DFT (PBEsol) run on ordered Cd0.2Zn0.8S0.6Te0.4 (space group R3m), biaxially strained by +1.5% in the (11-20) plane finished: E_strained − E_unstrained = 3.546 meV atom⁻¹, average in-plane normal stress (+ tensile, − compressive) = 1.596 GPa
SevenNet-l3i5 (machine-learned potential) run on Ga2SiSe (space group I-42d), biaxially strained by -1% in the (100) plane finished: E_strained − E_unstrained = 1.032 meV atom⁻¹, average in-plane normal stress (+ tensile, − compressive) = -0.675 GPa
WC run on TaIrSi (space group F-43m), biaxially strained by -2.25% in the (001) plane finished: E_strained − E_unstrained = 15.67 meV atom⁻¹, average in-plane normal stress (+ tensile, − compressive) = -6.324 GPa
PET-MAD-S 1.6 (machine-learned potential) run on SrTe (space group P63/mmc), uniaxially strained by -2.4% along [11-20] finished: E_strained − E_unstrained = 3.041 meV atom⁻¹, uniaxial normal stress (compression negative) = -1.084 GPa
DFT (PBEsol) run on Rb2LiBi (space group Cmcm), biaxially strained by +1% in the (001) plane finished: E_strained − E_unstrained = 0.590 meV atom⁻¹, average in-plane normal stress (+ tensile, − compressive) = 0.232 GPa
rigid-ion Morse (force field) run on SrMg2Ti2O7 (space group Imm2), under uniaxial strain of -3% in the [100] direction, other dimensions fixed (remark: doubtful) finished: E_strained − E_unstrained = 7.966 meV atom⁻¹, uniaxial normal stress (compression negative) = -7.917 GPa
OFR2 run on ordered Sc0.25Ga0.5Al0.25N (space group P3m1), -4.5% (0001) biaxial strain, out-of-plane dimension fixed finished: E_strained − E_unstrained = 72.73 meV atom⁻¹, average in-plane normal stress (+ tensile, − compressive) = -23.27 GPa
PET-MAD-S 1.6 (machine-learned potential) run on W2TiSiC4 (space group P3m1), +2% (0001) biaxial strain, out-of-plane dimension fixed finished: E_strained − E_unstrained = 11.79 meV atom⁻¹, average in-plane normal stress (+ tensile, − compressive) = 7.485 GPa
r²SCAN+SOC run on AuLiCuPSe4 (space group I-4), uniaxially strained by +1.5% along [001] finished: E_strained − E_unstrained = 0.473 meV atom⁻¹, uniaxial normal stress (compression negative) = 0.462 GPa
DFT (r2SCAN) run on ordered Zn0.75Cd0.25S0.25Se0.5Te0.25 (space group P1), uniaxially strained by +0.8% along [001] finished: E_strained − E_unstrained = 0.337 meV atom⁻¹, uniaxial normal stress (compression negative) = 0.548 GPa
r²SCAN+D3(BJ)-ATM run on Hf2S3Se (space group Pm), -2.25% biaxial strain in the (100) plane finished: E_strained − E_unstrained = 12.94 meV atom⁻¹, average in-plane normal stress (+ tensile, − compressive) = -4.092 GPa
rigid-ion Morse (force field) run on ordered Mg0.5Zn0.5O (space group P-4m2), biaxially strained by -1% in the (001) plane finished: E_strained − E_unstrained = 0.548 meV atom⁻¹, average in-plane normal stress (+ tensile, − compressive) = -0.760 GPa